Calculated properties

| Formula | Symmetry | Theory | Average volume per atom [Å^3/atom] |
|---|---|---|---|
| Sr₅Pd₂Zn₅ | C2/m | r2SCAN | 27.5 |
| FeSn₂Te₂F₂ | P4̄m2 | r2SCAN | 22.8 |